Computed values

Compound  Method  Remark  Segregation energy from the same defect in bulk CoSi2 (negative if bound) [eV]
diffusion of the pair of substitutional Ti and a vacancy on Si sites along the Σ11 (113)[1-10] symmetric tilt grain boundary in fluorite CoSi2  DFT-r2SCAN  not checked against measurements  -2.96